Computed values

| crystal | symmetry | method | result |
|---|---|---|---|
| rhombohedral Sr2LaSbO6 | R-3 | HSE06 | ε_inf 3.60; refractive index n 1.90; double refraction 0.035; normal-incidence reflectance below the band gap 0.096; α_el 16.9 Å³ per formula unit |
| monoclinic LaCoC2 | Cc | HSE06 + SOC | intrinsic carrier concentration at 300 K 2.1e+17 cm⁻³; intrinsic carrier concentration at 600 K 1.1e+19 cm⁻³; intrinsic carrier concentration at 900 K 5.4e+19 cm⁻³ |